At the transition-state theory on ωB97M-V//r2SCAN+rVV10 level, the reaction OH* + MeSO3H → O3SMe* + H2O (MeSO3H = methanesulfonic acid) on methylated a-SiO₂ representing SiOCH, with surface densities of 2.8 nm⁻² for Si-CH₃ and 1.4 nm⁻² for OH (1.45 nm² cell, gas at 10 Pa) (remark: r2SCAN+rVV10 missed its lab check on sticking probabilities; a higher saddle may lie on the way; a lower path may exist; one patch of a glass that a learned potential made; the saddle covers only part of the step; the slab may have a lower form) shows an Ea(from adsorbed state, 250 °C) in the Arrhenius rate law of 0.93 eV, a log10 of the rate constant from the adsorbed state in s⁻¹ at 250 °C of 3.4, a log10 of the reverse rate constant in s⁻¹ at 250 °C of 4.7 and a base-10 logarithm of the reactive sticking coefficient, 250 °C of -5.7.